Calculated properties

Task: estimate the DFT-r2SCAN result for Nb3V2CN4 (space group Amm2) (+1.5% biaxial strain in the (010) plane).
Answer: theoretical band gap 0.00 eV

Q: What does DFT-PBEsol give for ZrTa2C3 (space group P-3m1) (under biaxial strain of +3.6% in the (0001) plane)?
A: The volume is 12.0 Å³/atom.

Q: What does DFT-r2SCAN give for YScGaN3 (space group P3m1)?
A: The mean electron mass is 0.39 m_e.

Q: What does DFT-r2SCAN give for Ca6SiGeN2 (space group Fm-3m)?
A: The lattice constant a is 9.574 Å, the density is 2.794 g/cm³ and the mean distance to the nearest neighbour is 2.592 Å.

Q: What does MACE-MPA-0 (machine-learned potential) give for GaAlBN3 (space group P3m1)?
A: The shear modulus (Hill average) is 90.65 GPa, the Young's modulus (Hill average) is 238.4 GPa, the elastic constant C11 is 325.4 GPa, the elastic constant C12 is 199.9 GPa, the elastic constant C13 is 101.3 GPa and the elastic constant C33 is 483.5 GPa.

Task: estimate the r²SCAN+D3(BJ) result for ZnSnCl6 (space group R-3) (remark: doubtful).
Answer: hole mass (harmonic mean over directions) 1.148 m_e

Task: estimate the SevenNet-0 (machine-learned potential) result for Ti3SiSe8 (space group C2/m).
Answer: volume 21.8 Å³/atom

Task: estimate the PBE+D3 result for Bi4PO4Br (space group C2/m) (remark: doubtful: the gap is so narrow that the bands may be inverted).
Answer: hole mass (harmonic mean over directions) 0.344 m_e

Task: estimate the DFT-PBEsol result for Ni3Cu4 (space group C2/m) (+1% [010] uniaxial strain).
Answer: volume 11.0 Å³/atom

Q: What does PBEsol0 give for HfSnS2Se2 (space group P3m1) (ε_biax = -4.5% in the (0001) plane, all other strains zero)?
A: The theoretical smallest direct gap is 2.425 eV.

Task: estimate the DFT-r2SCAN result for lutetium niobate (LuNbO4) (space group P-4m2) (lattice parameters set to ScNbO4 values) (remark: doubtful).
Answer: mean electron mass 0.65 m_e

Task: estimate the DFT-r2SCAN result for silicon dioxide (SiO2) (space group I4/mmm) (under biaxial strain of +0.5% in the (001) plane) (remark: doubtful).
Answer: hole mass (harmonic mean over directions) 1.736 m_e

Task: estimate the SevenNet-0 (machine-learned potential) result for Sc2GaN3 (space group P-3m1) (on the lattice of Sc2AlN3) (remark: without LO-TO splitting).
Answer: top optical phonon 683 cm-1

Q: What does MACE-MPA-0 (machine-learned potential) give for Mg3CdCu4O8 (space group Pm)?
A: The lowest optical phonon at the zone centre (negative if imaginary) is 44.09 cm⁻¹.

Q: What does DFT-PBE give for tungsten (W)?
A: The density of states within about 0.2 eV of the Fermi level is 0.451 states/eV per atom, the mean Fermi velocity is 7.950 10⁵ m/s, the shear modulus (Hill average) is 148.7 GPa, the Young's modulus (Hill average) is 383.8 GPa, the elastic constant C11 is 512.0 GPa and the elastic constant C12 is 201.3 GPa.
In experiments on W (Im-3m), the shear modulus is 160 GPa (isotropic-solid value), the Young's modulus is 390 GPa (fibre, tensile), the C11 is 533 GPa (bcc) and the C12 is 198 GPa (cubic, single crystal, 293 K).

Task: estimate the GFN1-xTB (tight binding) result for InGa2N3 (space group P3m1) (+1% biaxial strain in the (0001) plane).
Answer: volume 14.4 Å³/atom